DFT results

Formula  Symmetry  System  observed  Functional  Calculated band gap [eV]
C8H10N2O3  No. 9  P = 8 GPa  -  DD-r2SCANH  4.2
Hf3PtSe8  No. 1  (001) in-plane biaxial strain of -2%  -  HSE06+D3  0.9
Cd2Zn4S5Te  No. 143  (0001) in-plane biaxial strain of -4.5%  -  hybrid DFT (HSE06)  2.5
LaCuPb  P63mc  +0.75% biaxial strain in the (10-10) plane  -  DFT (PBEsol)  0.0
SiO2 (silicon dioxide)  No. 9  (001) in-plane biaxial strain of +0.75%  unstrained SiO2 (phase not stated): band gap 9.0 eV (300 K)  r2SCAN0  8.5
ordered Ta2Se0.25S0.75  No. 107  P = 3 GPa  -  r2SCAN+D3(BJ)  0.0
MnBAsO  No. 26  P = 3 GPa  -  hybrid DFT (HSE06)  0.0
Sr2OTe  P4/nmm  at 8 GPa  -  GW (G0W0@PBEsol)  2.8